Simulation summary

With PBEsol, we obtain for diffusion of H within the plane of the Σ3 (111)/[1-10] symmetric tilt GB of FCC Al (remark: the same calculation in r2SCAN missed its lab check) an interstitial H migration energy along [1-10] of 0.20 eV and an interstitial H migration energy along [11-2] of 0.20 eV.